First-principles data

H diffusion along the fcc Rh Σ3[1-10](111) STGB by GGA-PBEsol (remark: the same calculation in r2SCAN missed its lab check) => segregation energy referenced to the solute's lowest-energy site in bulk Rh (negative values favor segregation) 0.01 eV